{"compound": "Zn4SeS3", "space_group": "P-43m", "system": "Zr on Zn's site, an ordered alloy", "method": "r2SCAN", "distance from the Zr atom to its nearest neighbour, S (charge +1) [Å]": 2.49, "displacement of the Zr atom from the lattice site (charge +1) [Å]": 0.10, "distance from the Zr atom to its nearest neighbour, S (charge 0) [Å]": 2.53, "displacement of the Zr atom from the lattice site (charge 0) [Å]": 0.08}
{"compound": "Rh", "space_group": "Fm-3m, cubic", "system": "(111) cleavage with Mo replacing Rh atoms at the fracture plane, Mo coverage 4.0 atoms nm⁻² or 1 per 4 primitive 1×1 cells, no net cell charge, cleavage through a 2.19 Å interlayer gap", "method": "r2SCAN", "remark": "r2SCAN probably overstates the clean faces' magnetism", "rigid separation energy (at a rigid opening of 0.25 Å) [J/m²]": 0.459, "rigid separation energy (at a rigid opening of 0.45 Å) [J/m²]": 1.146, "rigid separation energy (at a rigid opening of 0.65 Å) [J/m²]": 1.862, "rigid separation energy (at a rigid opening of 0.9 Å) [J/m²]": 2.661, "rigid separation energy (at a rigid opening of 1.4 Å) [J/m²]": 3.788, "rigid separation energy (at a rigid opening of 2.2 Å) [J/m²]": 4.598}
{"compound": "amorphous In-Zn-O with In:Zn = 1:5", "system": "In atom (bonded to 5 O; 3.86 Å from the defect) at an O vacancy with one H 2.7 Å away (charge -1; as H on metal; the missing O was bonded to 4 Zn; the metals nearest to the vacant site are Zn at 1.6 Å, Zn at 1.7 Å, Zn at 1.7 Å, Zn at 2.8 Å and Zn at 3.1 Å)", "method": "r2SCAN", "remark": "not checked against measurements; a learned potential made the glass; metals trap two of the electrons, and in HSE06 such forms are almost never as stable as charge +1; without the cell's charged background, about 0.2 eV higher per unit of positive charge; with the core hole its sign may differ", "initial-state In 1s binding-energy shift (relative to its element's mean in the defect-free film) [eV]": 0.06, "initial-state In 1s binding-energy shift (relative to the same atom without the defect) [eV]": -0.21}
{"compound": "amorphous 1:4:1 indium-gallium-zinc oxide", "system": "Ga atom (bonded to 4 O at 1.81 to 1.92 Å) (the lower in coupling of 2 such), quenched structure 3, no defects", "method": "LAK on r²SCAN geometries", "remark": "such values missed their lab check; a learned potential made the glass", "quadrupole coupling C_Q of ⁷¹Ga [MHz]": -19.5}
{"compound": "diamond cubic Si", "system": "Ni_Si defect, defect charge -1, spin moment 1 μ_B, phonon-electron scattering not included", "method": "HSE06 (partly with r²SCAN force constants) + T-matrix and Boltzmann transport", "remark": "the same calculation in r2SCAN missed its lab check on dopants that give free carriers; leaves out scattering by the defect's spin or reorientation; rough, as it's largely extrapolated to long waves; rough, as its electronic state depends on the k-points", "lattice thermal conductivity at 300 K (1e21 defects/cm³) [W/(m K)]": 7.77}
{"compound": "Au", "space_group": "Fm-3m, cubic", "system": "unsupported (111) film with a thickness of 5 nm, made, 21-layer slab", "method": "PBEsol on rescaled r²SCAN geometries", "density of states at the Fermi level [states/(eV atom)]": 0.287}
{"compound": "extra Al atom in amorphous sp²-bonded BN", "system": "in charge state +1, E_F = (E_VBM + E_CBM)/2, averaged over the most favourable site per cell", "method": "r²SCAN+rVV10 on r²SCAN geometries", "remark": "not checked against measurements; the glass is a bond-switching model; the glass settled further in some cells", "solution energy (against bulk Al) [eV]": -2.72, "solution energy (against a free Al atom) [eV]": -6.46}
{"compound": "isolated-molecule (gas-phase) reaction Nb(N(CH3)2)5 + H2O2 → Nb(N(CH3)2)4(OOH) + HN(CH3)2", "method": "ωB97X-D3(BJ)", "reaction entropy at 298 K and 1 bar [J/(mol K)]": 20.7, "zero-point contribution to the reaction enthalpy [kJ/mol]": 3.1}
{"compound": "ordered Hf0.5Zr0.5O2", "space_group": "Pc, monoclinic", "system": "Ga_Hf-Ti_Hf, polar orthorhombic phase, Hf and Zr in alternate (001) planes, charge 0, spin 1/2, about C1 symmetry, nucleus: O with 2 Hf at 2.06 to 2.13 Å and 1 Zr at 2.17 Å, 4.77 Å from the atom with the most spin", "method": "r²SCAN on HSE06 geometries", "remark": "a lower, rearranged state exists", "quadrupole coupling eQVzz/h of ¹⁷O [MHz]": 0.86, "net spin on the atom (in its Voronoi cell) [electrons]": 0.040}
{"compound": "threefold-coordinated Si atom bonded to two N and one O, close to the Si4O5N2/Si(001) interface", "system": "1.9 Å into the amorphous Si4O5N2 from interface 1, total charge 0, reaction: Si-F + H2O → Si-OH + HF", "method": "RPBE", "remark": "one path at one site in one model; not checked against measurements", "forward barrier [eV]": 2.09, "reverse barrier [eV]": 1.83, "reaction energy (final less initial state) [eV]": 0.26}
{"compound": "the aqueous cleavage of the Si-O bond of SiF3-OSi(OSiH3)3 (a cluster model of SiO2) by water (helped by H3PO4)", "system": "3 further explicit waters, etchant at 1 mol/L, associative path", "method": "r²SCAN-D4/SMD//B3LYP-D4", "remark": "this method missed its lab check; no saddle was found, so a constrained structure stands in for it", "Gibbs energy of the first transition state relative to the separated reactants (Si-O forms, 25 °C) [kJ/mol]": 27.6}
{"compound": "beta-Ga2O3", "space_group": "C2/m, monoclinic", "system": "Se_O defect, O site in a shell of 4 Ga, mean radius 2.01 Å, charge states +5 and +4 with net moments of 1 μB and 0 μB respectively", "method": "DD-r²SCAN", "remark": "it has rearranged away from the named sites; one charge is never the lowest (negative U); an unsure charge correction; such values missed their lab check", "emission width at 0 K (electron capture at charge +5) [eV]": 0.62}
{"compound": "cuprite Cu2O", "system": "H_i defect, charge +1, Cs symmetry, local vibrational mode: the 4th highest of 6 found about its light atoms, mostly of atoms other than the defect's H, in a phonon gap", "method": "r2SCAN", "remark": "its lab check passed, but had no case like this; the structure may be metastable in r2SCAN", "isotope shift of the harmonic wavenumber (D in place of the defect's H) [cm-1]": -14.8, "harmonic H/D wavenumber ratio (D in place of the defect's H)": 1.032, "isotope shift of the harmonic wavenumber (¹⁸O in place of ¹⁶O at an O 0.98 Å from the defect's H) [cm-1]": -18.6}
{"compound": "MoO2I2 adsorbed on Mo(321) precovered with 5.4 I per nm²", "system": "1.11 nm² cell", "method": "r²SCAN+rVV10//rev-vdW-DF2", "remark": "the same calculation in rev-vdW-DF2 missed its lab check on clean surfaces; the layer rearranges into a higher form than its reference, and a lower one may exist; it may split as it lands", "change in adsorption energy from the clean surface (positive if weaker) [eV]": 3.19}
{"compound": "N on Si's site near the interface of SiO2 on Si(001) (model 2)", "system": "z = 8.3 Å into Si, with z = 0 at interface 1", "method": "HISS", "remark": "one site in one model; the same calculation in HSE06 missed its lab check", "transition level above valence band of Si (+1/0) [eV]": 0.45, "transition level above valence band of Si (0/-1) [eV]": 1.21}
{"compound": "amorphous 2:3:1 indium-gallium-zinc oxide", "system": "O atom (bonded to 2 In and 2 Ga; to 1 In and 2 Ga without the defect; 3.37 Å from the defect) at an O vacancy (charge +2; the missing O was bonded to 1 In and 2 Ga; nearest metals Ga at 1.9 Å, In at 2.0 Å, Ga at 2.2 Å, In at 2.9 Å and Ga at 3.6 Å)", "method": "r2SCAN", "remark": "not checked against measurements; a learned potential made the glass; includes a lasting rearrangement of the glass; without the cell's charged background, about 0.2 eV higher per unit of positive charge; with the core hole its sign may differ", "initial-state O 1s binding-energy shift (relative to its element's mean in the defect-free film) [eV]": 0.18, "initial-state O 1s binding-energy shift (relative to the same atom without the defect) [eV]": 0.11}
{"compound": "a Ge vacancy near the interface of pseudomorphic Si0.5Ge0.5 on Si(001)", "system": "2.1 Å into the Si0.5Ge0.5 from interface 1, at a site bonded to 4 Si, Fermi level at the VBM of Si0.5Ge0.5, against Ge", "method": "HISS", "remark": "one site in one model; a nearby site is lower; a lower state of another sort isn't counted; not converged with the cell's size; not checked against measurements", "formation energy (charge -2) [eV]": 5.47}
{"compound": "amorphous SiO2 with 4.1 OH groups/nm²", "system": "I atom (in GeI2; bonded to Ge; one of 2 alike) of the adsorbed product of the step O-H* + O-GeI3* → (O)2GeI2* + HI (earlier: GeI4 binds at O-H and loses I as HI), surface coverage 0.69 nm⁻²", "method": "r²SCAN+rVV10", "remark": "one small patch, and a learned potential made the glass; the surface is metastable, as it has a lower form; the product may have lower forms", "bond length I-Ge [Å]": 2.49, "height above the adsorbate-free surface's top heavy atom [Å]": 2.3}
{"compound": "amorphous 1:2:1 indium-gallium-zinc oxide", "system": "O atom (bonded to 1 In and 2 Ga at 1.85 to 2.08 Å), quenched structure 5, no defects", "method": "r²SCAN with semicore states", "remark": "such values missed their lab check; a learned potential made the glass", "quadrupole coupling C_Q of ¹⁷O [MHz]": 6.38}
{"compound": "hydroxylated anatase TiO2(001), with 4.7 terminal OH per nm²", "system": "Ti atom (in C11H19O2Ti; bonded to 2 O and 5 C, and to O of the surface) of the adsorbed product of the step O-Ti(C5Me5)(OMe)2* + H2O → O-Ti(C5Me5)(OH)(OMe)* + MeOH (earlier: Ti(C5Me5)(OMe)3 binds at O-H and loses OMe as MeOH), coverage 0.78 per nm²", "method": "r²SCAN+rVV10", "remark": "the real surface's full reconstruction is left out; the product may have lower forms", "shortest bond length Ti-O [Å]": 1.78, "longest bond length Ti-O [Å]": 2.00, "shortest bond length Ti-C [Å]": 2.32, "longest bond length Ti-C [Å]": 2.42, "bond length Ti-O (to the surface) [Å]": 1.83, "height above the adsorbate-free surface's top heavy atom [Å]": 1.4}
{"compound": "bare monoclinic HfO2(-111)", "system": "Cl atom (bonded to Mo; 2.4 Å above the adsorbate-free surface's top heavy atom) of intact adsorbed MoOCl4, coverage 0.76 per nm²", "method": "r²SCAN ΔSCF on r²SCAN+rVV10 geometries", "remark": "not checked against measurements", "core-level Cl 2p3/2 binding-energy shift (relative to Cl bonded to Mo in gaseous MoOCl4) [eV]": -1.50, "initial-state part of the Cl 2p3/2 shift (relative to Cl bonded to Mo in gaseous MoOCl4) [eV]": -0.46, "final-state (screening) part of the Cl 2p3/2 shift (relative to Cl bonded to Mo in gaseous MoOCl4) [eV]": -1.04}
{"compound": "hexagonal GaN", "system": "Mn_Ga-Sn_Ga, charge +1, spin 2, about C1 symmetry, nucleus: Mn with 4 N at 1.94 to 2.06 Å, part of the defect and with the most spin", "method": "DD-PBE0 on HSE06 geometries", "net spin on the atom (in its Voronoi cell) [electrons]": 3.758}
{"compound": "clean RuAl(110) surface", "system": "ordered monolayer of the alkyne C20H38 (R-C≡CH → RCC* + ½ H2, R = octadecyl)", "method": "r²SCAN+rVV10 on rev-vdW-DF2 geometries", "remark": "this kind of calculation missed its lab check; r2SCAN+rVV10's magnetism here may be an artefact", "packing density with the lowest energy per molecule (out of 3.19, 3.99 and 5.32) [molecules/nm²]": 3.99}
{"compound": "reaction of HF with In(OH)2(H2O)–PH2 (model compound for InP) that cleaves the In–P linkage in aqueous solution", "system": "1 explicit waters added, 1 mol/L etchant, incoming group attaches to the metal first", "method": "PBE0-D3(BJ)/SMD//B3LYP-D4", "remark": "this method missed its lab check; the change with temperature is unreliable; the metal has fewer neighbors than in many solids, so may react far more easily than its film; the metal may hold too few waters; ωB97M-V's barriers on metals are below measured ones", "log10 of the Eyring rate per bond in s⁻¹ (80 °C, 1 mol/L of etchant)": -0.9}